{"compound": "Cl-terminated m-HfO2(-111) (9.2 Cl nm⁻²)", "system": "reaction Hf(OCH3)4* → Hf vacancy + Hf(OCH3)4(g) at a top Hf atom (originally bonded to 4 O and 3 Cl), 1.31 nm² cell", "method": "rev-vdW-DF2//r2SCAN+rVV10", "remark": "not checked against measurements; a state may be metastable; includes the strain of a crowded layer; may include a rearrangement of the surface", "desorption energy (E_des) of the etch product [eV]": 3.19}